Computed values

ordered Ga0.4Al0.6Sb (100) surface (I-4m2), 8.7-Å-thick slab by HISS -> ionization energy 5.37 eV
pyroxene-type GaBiO3 (001) surface, 5.0-Å-thick slab by HISS -> ionization energy 6.44 eV